DFT results

transition-state theory on r2SCAN+rVV10 gives the reaction SiH2Cl2(g) → SiH2Cl* + Cl* (dissociative adsorption) at the two atoms of one dimer (bare Si and bare Si) on otherwise Cl-covered Si(001)-2×1 (2.36 nm² cell) (remark: this method missed its lab check on barriers) a log10 of the rate constant of crossing the barrier in s⁻¹ (from the adsorbed state, 800 °C) of 11.7 and a log10 of the rate constant of crossing the barrier in s⁻¹ (from the adsorbed state, 1000 °C) of 11.8.
transition-state theory on HSE06-D3(BJ)//r2SCAN+rVV10 gives the reaction SiH3Cl(g) → SiH3* + Cl* (dissociative adsorption; SiH3 goes to the Ge atom and Cl to the Si atom) at the two atoms of one dimer (bare Si and bare Ge) on H/Si(001)-(2×1), H-covered everywhere but the reaction site (surface cell area 2.36 nm²) (remark: r2SCAN+rVV10 missed its lab check on barriers) a log10 of the rate constant of crossing the barrier in s⁻¹ (from the adsorbed state, 800 °C) of 11.0 and a log10 of the rate constant of crossing the barrier in s⁻¹ (from the adsorbed state, 1000 °C) of 11.1.
transition-state theory on rev-vdW-DF2//r2SCAN+rVV10 predicts that the etch step (*O)3SiF + HF(g) + H2O(g) → (*O)2SiF2 + *OH + H2O(g) (HF breaking the Si-O back bond, with H2O as the proton's relay) on amorphous SiO$_2$ slab with an areal density of 4.1 OH per nm² (initial bond lengths at one Si site: Si–F 1.59 Å, Si–O 1.60, 1.62, 1.63 Å, cell area 1.45 nm²) (remark: r2SCAN+rVV10 missed its lab check on barriers; a higher saddle may lie on the way; one patch of a glass that a learned potential made; one site of one small amorphous model; the reference surface relaxed to a lower form; the surface is metastable, as it has a lower form) has a log10 of the rate constant of crossing the barrier in s⁻¹ (from the adsorbed state, 25 °C) of 0.4, a log10 of the rate constant of crossing the barrier in s⁻¹ (from the adsorbed state, 250 °C) of 5.1 and a log10 of the rate constant of crossing the barrier in s⁻¹ (from the adsorbed state, 600 °C) of 7.5.